According to r2SCAN+rVV10, GeCl4 adsorbed on non-crystalline SiO2 with 4.1 surface OH groups per square nanometer (1.45 nm² of surface per supercell) (remark: one patch of a glass that a learned potential made; the reference surface relaxed to a lower form; the slab has a lower form) has a shortest chlorine–hydrogen distance, from the molecule to the surface of 2.28 Å and a Bader net charge of the adsorbate of 0.04 e.
At the r2SCAN level, an In atom (bonded to 4 O at 2.01 to 2.14 Å) in amorphous InGaZnO4 (cooled at 3 K/ps) (defect-free, quenched sample 3) (remark: such values missed their lab check, which had only other elements; a learned potential made the glass) shows a ¹¹⁵In nuclear quadrupole coupling constant (C_Q) of 297 MHz and an asymmetry parameter η of the electric field gradient tensor of 0.46.
At the HSE06//r2SCAN+rVV10 level, initially bare AlN(10-10), after adsorbing 1.1 HCl per nm² (0.93 nm² cell) shows a change in the vacuum level from the unmodified surface, with potentials aligned deep in the slab of 0.60 eV.
At the r2SCAN level, an O atom (bonded to 3 Ga; 2.94 Å from the defect) at an O vacancy (charge 0; the missing O was bonded to 3 Ga; nearest metals Ga at 1.5 Å, Ga at 1.7 Å, Ga at 2.2 Å, Ga at 3.3 Å and Ga at 3.5 Å) in amorphous-phase Ga2O3 (remark: not checked against measurements; a learned potential made the glass; with the core hole its sign may differ) shows an initial-state O 1s binding energy relative to the average for oxygen in the defect-free film of -0.10 eV and an initial-state oxygen 1s core-electron binding energy minus that of the same atom without the defect of -0.19 eV.
At the HSE06 on r2SCAN geometries level, an O atom (bonded to 1 Ga and 2 Zn; 3.81 Å from the defect) at interstitial H (charge -1; as a hydroxyl; nearest metals Zn at 2.2 Å, Zn at 2.3 Å, In at 2.5 Å, Zn at 2.7 Å and Zn at 2.9 Å) in a-In–Ga–Zn–O with cation ratio In:Ga:Zn = 1:1:4 (remark: such values missed their lab check; a learned potential made the glass; metals trap two of the electrons, and in HSE06 such forms are almost never as stable as charge +1; includes a lasting rearrangement of the glass) shows an oxygen-17 quadrupolar coupling C_Q of 5.30 MHz.
According to optB88-vdW//PBE0-D3(BJ), the gas-phase reaction CH3CHNC(CH3)NC(CH2)CH3 → CH3C(CH2)NCCH3 + CH3CHN (remark: not checked against measurements) has a heat of reaction, ΔH, at 298 K of 311.1 kJ mol⁻¹.
According to r2SCAN on r2SCAN+rVV10 geometries, an m-Hf0.5Zr0.5O2 (111) slab in vacuum (P21/c, 5 cation layers) (hafnium and zirconium occupying alternate planes, 2 H2O added to each face of the 49 Å² cell) (remark: not checked against measurements; sensitive to the arrangement of H) has an absolute electrostatic potential energy difference between the vacuum regions on either side of the slab of 0.04 eV.
At the r2SCAN + one-dimensional multiphonon theory with HSE06 coupling level, interstitial Rh in wurtzite GaN [P63mc] (net spin 1 μB at charge +2 and 2 μB at charge +1) (remark: other routes probably dominate; depends on where the coupling is taken; such values missed their lab check badly, and real capture can be far faster) shows a direct nonradiative multiphonon electron capture cross section at T = 300 K, initial charge state +2 of 1.4e-15 cm².